compound, case, method, remark, quadrupole coupling C_Q of ¹⁷O [MHz]
amorphous InGaZnO₄ cooled from the melt at 3 K/ps, "O atom (bonded to 2 In, 1 Ga and 1 Zn; to 1 In, 1 Ga and 1 Zn without the defect; 3.32 Å from the defect) at an O vacancy holding one H (charge -1; as H on metal; the missing O was bonded to 2 In and 1 Zn; nearest metals Zn at 1.4 Å, Ga at 1.5 Å, In at 2.4 Å, Zn at 2.9 Å and Zn at 3.5 Å)", HSE06 on r²SCAN geometries, "such values missed their lab check; a learned potential made the glass; metals trap two of the electrons, and in HSE06 such forms are almost never as stable as charge +1; the sign means little, as η is near 1", 2.33